First-principles data

3C-silicon carbide [F4̄3m], vacant C site complexed with a vacant Si site, 3C polytype, charge +1, spin 3/2, about C3v symmetry by HSE06 (remark: such values missed their lab check; a state with opposed spins is lower; not HSE06's ground state; not corrected for spin contamination) => zero-field splitting D (spin-spin part only) 1456 MHz, size of the zero-field splitting E (spin-spin part only) 0.00 MHz